| Crystal | Space group | Theory | Mixing enthalpy with respect to F-43m GaN and F-43m AlN [meV atom⁻¹] |
|---|---|---|---|
| Al$_{3}$GaN$_{4}$ | P-43m, no. 215 | RPA@r²SCAN | -0.177 |